DFT results

Zr₂Br₃Cl [Pm], gap: HSE06, wavelength: 589, thickness: 500; r2SCAN+rVV10 with independent particles and HSE06's gap, where absorption reaches 1 per μm (remark: by direct transitions alone, 0.52 eV above the indirect gap); photon energy at which absorption reaches 1 per μm 1.11 eV
Cs2KMoF6 [Fm-3m], gap: HSE06, wavelength: 589, thickness: 500; r2SCAN with independent particles and HSE06's gap, where absorption reaches 1 per μm (remark: by direct transitions alone, 0.11 eV above the indirect gap); photon energy at which absorption reaches 1 per μm 4.51 eV
LuYTaVO8 [I-4], gap: HSE06, wavelength: 589, thickness: 500; r2SCAN with independent particles and HSE06's gap, where absorption reaches 1 per μm; photon energy at which absorption reaches 1 per μm 4.51 eV
CsNbI₆ [C2/c], gap: HSE06, wavelength: 589, thickness: 500; r2SCAN+rVV10 with independent particles and HSE06's gap, where absorption reaches 1 per μm; photon energy at which absorption reaches 1 per μm 1.25 eV
CsK3Pd2H4 [P4/mmm], gap: HSE06, wavelength: 589, thickness: 500; r2SCAN with independent particles and HSE06's gap, where absorption reaches 1 per μm (remark: by direct transitions alone, 0.42 eV above the indirect gap); photon energy at which absorption reaches 1 per μm 1.84 eV
Au₂IBr [Cmme], gap: HSE06, wavelength: 589, thickness: 500; r2SCAN+rVV10 with independent particles and HSE06's gap, where absorption reaches 1 per μm (remark: by direct transitions alone, 0.60 eV above the indirect gap); photon energy at which absorption reaches 1 per μm 2.82 eV
orthorhombic CsPbBr3 [Pnma], gap: HSE06, wavelength: 589, thickness: 500; r2SCAN+rVV10 with independent particles and HSE06's gap, where absorption reaches 1 per μm (remark: by direct transitions alone, 0.15 eV above the indirect gap); photon energy at which absorption reaches 1 per μm 4.13 eV
Ca₅SnBr₆ [C2/m], gap: HSE06, wavelength: 589, thickness: 500; r2SCAN+rVV10 with independent particles and HSE06's gap, where absorption reaches 1 per μm; photon energy at which absorption reaches 1 per μm 1.89 eV
Ga₄SeS₅ [Pmm2], gap: HSE06, wavelength: 589, thickness: 500; r2SCAN+rVV10 with independent particles and HSE06's gap, where absorption reaches 1 per μm (remark: 0.78 eV above the gap); photon energy at which absorption reaches 1 per μm 2.61 eV
wurtzite MgS [P63mc], gap: HSE06, wavelength: 589, thickness: 500; r2SCAN with independent particles and HSE06's gap, where absorption reaches 1 per μm; photon energy at which absorption reaches 1 per μm 4.62 eV
Na₂Li₃B₅O₁₀ [P2₁/c], gap: HSE06, wavelength: 589, thickness: 500; r2SCAN with independent particles and HSE06's gap, where absorption reaches 1 per μm; photon energy at which absorption reaches 1 per μm 7.35 eV
europium orthosilicate (Eu₂SiO₄) [C2/m], gap: HSE06, wavelength: 589, thickness: 500; r2SCAN with independent particles and HSE06's gap, where absorption reaches 1 per μm; photon energy at which absorption reaches 1 per μm 2.33 eV
LuSBr [Pmmn], gap: HSE06, wavelength: 589, thickness: 500; r2SCAN+D4 with independent particles and HSE06's gap, where absorption reaches 1 per μm; photon energy at which absorption reaches 1 per μm 4.49 eV
CsFeO₂ [I4̄2d], gap: own, wavelength: 589, thickness: 500; r2SCAN+U with independent particles and r2SCAN+U's gap, where absorption reaches 1 per μm (remark: by direct transitions alone, 0.04 eV above the indirect gap); photon energy at which absorption reaches 1 per μm 3.73 eV
CuSi₂P₃ [Cc], gap: HSE06, wavelength: 589, thickness: 500; r2SCAN with independent particles and HSE06's gap, where absorption reaches 1 per μm; photon energy at which absorption reaches 1 per μm 1.88 eV
niobium oxide dichloride (NbOCl₂) [P2₁/c], gap: HSE06, wavelength: 589, thickness: 500; r2SCAN+rVV10 with independent particles and HSE06's gap, where absorption reaches 1 per μm (remark: by direct transitions alone, 0.27 eV above the indirect gap); photon energy at which absorption reaches 1 per μm 2.01 eV
RbNaCu₆S₄ [P1̄], gap: HSE06, wavelength: 589, thickness: 500; r2SCAN with independent particles and HSE06's gap, where absorption reaches 1 per μm; photon energy at which absorption reaches 1 per μm 1.57 eV
RbNa₂BO₃ [Pmmn], gap: G0W0, wavelength: 589, thickness: 500; r2SCAN with independent particles and G0W0's gap, where absorption reaches 1 per μm (remark: by direct transitions alone, 0.99 eV above the indirect gap); photon energy at which absorption reaches 1 per μm 7.46 eV
In₃AlAs₂P₂ [Pmc2₁], gap: HSE06, wavelength: 589, thickness: 500; r2SCAN+rVV10 with independent particles and HSE06's gap, where absorption reaches 1 per μm; photon energy at which absorption reaches 1 per μm 1.64 eV
LiCuNbBr₇ [C2], gap: HSE06, wavelength: 589, thickness: 500; r2SCAN+rVV10 with independent particles and HSE06's gap, where absorption reaches 1 per μm (remark: by direct transitions alone, 0.05 eV above the indirect gap); photon energy at which absorption reaches 1 per μm 1.05 eV
GaSiBr3 [P21/m], gap: HSE06, wavelength: 589, thickness: 500; r2SCAN+rVV10 with independent particles and HSE06's gap, where absorption reaches 1 per μm; photon energy at which absorption reaches 1 per μm 2.16 eV
Ba2Ni3F12 [P-1], gap: HSE06, wavelength: 589, thickness: 500; r2SCAN+U with independent particles and HSE06's gap, where absorption reaches 1 per μm (remark: by direct transitions alone, 0.08 eV above the indirect gap); photon energy at which absorption reaches 1 per μm 1.56 eV
cadmium germanium phosphide (CdGeP₂) [Pna2₁], gap: HSE06, wavelength: 589, thickness: 500; r2SCAN+D4 with independent particles and HSE06's gap, where absorption reaches 1 per μm; photon energy at which absorption reaches 1 per μm 2.06 eV
RbNi(SeH)Se [P2₁/m], gap: HSE06, wavelength: 510, thickness: 500; r2SCAN+rVV10 with independent particles and HSE06's gap, where absorption reaches 1 per μm (remark: by direct transitions alone, 0.17 eV above the indirect gap); photon energy at which absorption reaches 1 per μm 2.29 eV
PbSnO₂ [Pmma], gap: HSE06, wavelength: 808, thickness: 500; r2SCAN+rVV10 with independent particles and HSE06's gap, where absorption reaches 1 per μm; photon energy at which absorption reaches 1 per μm 0.98 eV
CsBi₂CuS₄ [Cmc2₁], gap: HSE06, wavelength: 589, thickness: 500; r2SCAN+rVV10 with independent particles and HSE06's gap, where absorption reaches 1 per μm; photon energy at which absorption reaches 1 per μm 1.33 eV
fergusonite lutetium tantalate [C2/c], gap: HSE06, wavelength: 589, thickness: 500; r2SCAN with independent particles and HSE06's gap, where absorption reaches 1 per μm (remark: by direct transitions alone, 0.27 eV above the indirect gap); photon energy at which absorption reaches 1 per μm 5.98 eV
LuAcS3 [Cmcm], gap: HSE06, wavelength: 589, thickness: 500; r2SCAN+rVV10 with independent particles and HSE06's gap, where absorption reaches 1 per μm (remark: by direct transitions alone, 1.09 eV above the indirect gap); photon energy at which absorption reaches 1 per μm 2.80 eV
lithium aluminum disulfide (LiAlS₂) [Pmc2₁], gap: HSE06, wavelength: 589, thickness: 500; r2SCAN+rVV10 with independent particles and HSE06's gap, where absorption reaches 1 per μm (remark: by direct transitions alone, 0.45 eV above the indirect gap); photon energy at which absorption reaches 1 per μm 4.88 eV
TlCa2TaO6 [P21/c], gap: HSE06, wavelength: 589, thickness: 500; r2SCAN+rVV10 with independent particles and HSE06's gap, where absorption reaches 1 per μm (remark: by direct transitions alone, 0.45 eV above the indirect gap); photon energy at which absorption reaches 1 per μm 4.27 eV
KSc2InSe4 [P2/m], gap: HSE06, wavelength: 589, thickness: 500; r2SCAN with independent particles and HSE06's gap, where absorption reaches 1 per μm (remark: by direct transitions alone, 0.91 eV above the indirect gap); photon energy at which absorption reaches 1 per μm 1.96 eV
TiGeTe₂Se [Pnma], gap: HSE06, wavelength: 589, thickness: 500; r2SCAN+D4 with independent particles and HSE06's gap, where absorption reaches 1 per μm (remark: by direct transitions alone, 0.08 eV above the indirect gap); photon energy at which absorption reaches 1 per μm 0.52 eV